DFT (r2SCAN) gives magnesium germanium nitride (No. 156) (uniaxial strain ε = -1.5% along [0001]) an average volume per atom of 11.8 Å^3/atom.

DFT (PBEsol) gives Ag₆Mo (No. 225) (uniaxial strain ε = -1% along [111]) an average volume per atom of 18.6 Å^3/atom.

PET-MAD-S 1.6 (machine-learned potential) predicts that BaZnSe2 (P3m1) (at 1 GPa) has an average volume per atom of 32.4 Å^3/atom.

DFT (r2SCAN) predicts that Ni2Ge (P63/mmc) (at 4.5 GPa) has an average volume per atom of 11.3 Å^3/atom.

PBE+D3(BJ) gives ordered WS₁.₅Se₀.₅ (No. 156) (biaxial ε∥ = -1%, (0001) plane) an average volume per atom of 17.7 Å^3/atom.

DFT (PBEsol) gives MgZnSi2N4 (P21) an average volume per atom of 10.5 Å^3/atom.

DFT (PBEsol) predicts that MnCoFe₂ (No. 123) (remark: doubtful) has an average volume per atom of 10.5 Å^3/atom.

rev-vdW-DF2 gives ordered GeS₀.₂₅Se₀.₇₅ (No. 6) (biaxial ε∥ = +1%, (001) plane) an average volume per atom of 23.3 Å^3/atom.

PET-MAD-S 1.6 (machine-learned potential) gives Hf₃Ge₂ (No. 127) an average volume per atom of 18.7 Å^3/atom.

DFT (PBEsol) gives ordered Ba₀.₅Sr₀.₅TiO₃ (No. 123) (biaxial ε∥ = +1.2%, (100) plane) an average volume per atom of 12.4 Å^3/atom.

PBE+D3(BJ) gives ZrSnSe4 (P3m1) (at 1.5 GPa) an average volume per atom of 24.1 Å^3/atom.

vdW-DF-C09 predicts that GaInSbCl (No. 156) (at 3 GPa) has an average volume per atom of 23.3 Å^3/atom.